Computed values

| Formula | Symmetry | Functional | Result |
|---|---|---|---|
| AuSbTe2 | R-3m, rhombohedral | r2SCAN+rVV10 | nearest-neighbour Au–Te distance 2.92 Å; nearest-neighbour Sb–Te distance 3.08 Å |
| Pt2Pd4La2Si | I4/mmm, tetragonal | DFT (r2SCAN) | average volume per atom 18.9 Å³/atom |
| OsAgCl5 | C2/c, monoclinic | r2SCAN+rVV10 shifted to the HSE06 gap | calculated absorption onset energy minus bandgap 0.00 eV; direct-transition absorption onset at α = 10 × 10⁴ cm⁻¹ 1.90 eV; absorption coefficient at 589 nm from direct transitions 8.5 per μm; photovoltaic efficiency limit of a 0.5 μm film from direct optical transitions 26.9 % |
| AuHf6As2 | P-62m, hexagonal | DFT (r2SCAN) | Hf 5d orbital occupancy per atom 3.1; occupied Hf 5d band centre relative to E_F -2.10 eV; Au 5d orbital occupancy per atom 9.2; occupied Au 5d band centre relative to E_F -6.28 eV; As 4s orbital occupancy per atom 1.5; occupied As 4s band centre relative to E_F -12.08 eV |